DFT results

ferroelectric orthorhombic HfO2, W-for-Hf substitution (W_Hf), overall spin moment 1 μB when the defect charge is +1, 2 μB when it is 0 | HSE06 (remark: such values missed their lab check) | emission width at 0 K (electron capture at charge +1): 0.54 eV | emission width at 0 K (hole capture at charge 0): 0.53 eV
3C-SiC, Sc-for-Si substitution (Sc_Si), overall spin moment 1 μB when the defect charge is 0, 0 μB when it is -1 | HISS (remark: such values missed their lab check) | emission width at 0 K (electron capture at charge 0): 0.45 eV
β-Si3N4 (space group P63/m), Al on Si's site next to C on Si's site, net spin 1 μB at charge -2 and 0 μB at charge -3 | DD-r2SCAN (remark: the pair isn't bound at some charges; such values missed their lab check) | emission width at 0 K (hole capture at charge -3): 0.86 eV
wurtzite AlN (space group P63mc), Os on Al's site, net spin 1 μB at charge +2 and 0 μB at charge +1 | HISS (remark: such values missed their lab check) | emission width at 0 K (electron capture at charge +2): 0.51 eV | emission width at 0 K (hole capture at charge +1): 0.48 eV
GaN, Al–vacancy complex (Al_Ga–V_N), overall spin moment 1 μB when the defect charge is +2, 0 μB when it is +1 | DD-r2SCAN (remark: one charge is never the lowest (negative U); the pair isn't bound at some charges; such values missed their lab check) | emission width at 0 K (electron capture at charge +2): 0.43 eV
α-Al2O3 (space group R-3c), interstitial Ni, net spin 2 μB at charge +2 and 1 μB at charge +1 | r2SCAN (remark: such values missed their lab check) | emission width at 0 K (electron capture at charge +2): 0.76 eV | emission width at 0 K (hole capture at charge +1): 0.79 eV
β-Ga2O3 (space group C2/m), Au on Ga's site, on the Ga site with 6 O neighbours at a mean 2.00 Å, net spin 1 μB at charge +1 and 0 μB at charge 0 | DD-r2SCAN (remark: such values missed their lab check) | emission width at 0 K (electron capture at charge +1): 0.60 eV